{"compound": "free-standing (100) film of 3 cation layers cut from body-centred tetragonal (P42/mnm) ZnO", "system": "indexed with a = 5.5 Å, b = 5.5 Å, c = 3.3 Å, no adsorbates", "method": "r2SCAN+rVV10", "remark": "not checked against measurements", "surface stress along the cell's 3.25 Å edge (positive if tensile) [N/m]": -1.33, "surface stress perpendicular to the cell's 3.25 Å edge (positive if tensile) [N/m]": -1.54, "magnitude of the shear surface stress along the cell's 3.25 Å edge [N/m]": 0.00}